Simulation summary

rhombohedral Na2NbO6Ta in No. 146 | SevenNet-0 (machine-learned potential) | bulk modulus 111 GPa
cubic Al6BGaN8 in No. 216 | PET-OMat-S (machine-learned potential) | bulk modulus 198 GPa